First-principles data

r²SCAN predicts that BaAgAl2 (R-3m) has a phonon-limited in-plane resistivity ρab at 300 K of 27.72 μΩ cm, a c-axis resistivity due to electron-phonon scattering at 300 K of 72.55 μΩ cm, a λ of 0.686 and an electronic mean free path ℓ at 300 K of 5.574 nm. PET-MAD-S 1.6 (machine-learned potential) gives Pd2CuAl4 (P4/mmm) a lowest zone-centre optic mode frequency (negative when imaginary) of 102.2 cm⁻¹. WC gives Y3PdAl3Ge2 (P-62m) a DOS near EF (about ±0.2 eV) of 0.455 states/eV per atom. PET-MAD-S 1.6 (machine-learned potential) gives FrPbF3 (R3c) (remark: doubtful) an elastic stiffness constant C44 of 27.95 GPa, a Poisson's ratio νH in the Hill approximation of 0.316, an isotropic aggregate VP of 3.220 km s⁻¹, a shear sound speed (polycrystalline) of 1.669 km s⁻¹ and a Debye characteristic temperature from elastic data of 196.0 K. HISS gives ScCuSe2 (R-3m) a calculated E_gap of 2.4 eV. HISS gives TaRuNiAl (F-43m) a volume per atom of 14 A^3/atom. GGA-PBEsol predicts that chalcopyrite zinc silicon diphosphide (I-42d) has a lowest zone-centre optic mode frequency (negative when imaginary) of 101.5 cm⁻¹, a lattice thermal conductivity at 300 K, averaged over x, y and z of 26.73 W/mK, a 300 K lattice thermal conductivity (LTC) transverse to the c axis of 25.97 W/mK, a c-axis lattice thermal conductivity at 300 K of 28.24 W/mK and an orientation-averaged phonon thermal conductivity at 300 K for isotopically pure material of 27.68 W/mK. HSE predicts that chalcopyrite silver aluminium diselenide (I-42d) (remark: doubtful: it includes the strain energy of another functional's geometry) has an E_form of -0.8 eV atom⁻¹. HLE17 predicts that KIrTe2 (P-3m1) has an effective mass of electrons of 0.35 m_e. HSE12s gives ordered SrS0.5Te0.5 (R3m) (constrained to the Ba2STe lattice) a calculated Eg^dir of 2.409 eV. vdW-DF3-opt2 predicts that TiVNi (I4mm) has a DOS near EF (about ±0.2 eV) of 1.101 states/eV per atom and an average electron speed at the Fermi level of 2.320 10⁵ m/s. r²SCAN predicts that CuCNSe (P63mc) has a mean electronic dielectric constant ε∞ of 4.549, a static refractive index n(0) averaged over directions of 2.133 and a refractive index difference ne − no of 0.436. PET-OMat-S (machine-learned potential) predicts that SrScCuTe3 (P21/m) (remark: without LO-TO splitting) has a maximum zone-center phonon frequency (no LO-TO splitting) of 223 cm⁻¹. PET-OMat-S (machine-learned potential) gives ordered Rb0.5Na0.5MgBi (P4mm) an elastic stiffness constant C44 of 6.13 GPa, a Poisson's ratio νH in the Hill approximation of 0.260, an isotropic aggregate VP of 2.406 km s⁻¹, a shear sound speed (polycrystalline) of 1.371 km s⁻¹ and a Debye characteristic temperature from elastic data of 138.0 K. GGA-PBEsol gives Lu2YAlO6 (R-3) a volume per atom of 12 A^3/atom. r²SCAN predicts that SrPb2O2F2 (C2/m) (remark: doubtful: it includes the strain energy of another functional's geometry) has an E_form of -2.4 eV atom⁻¹.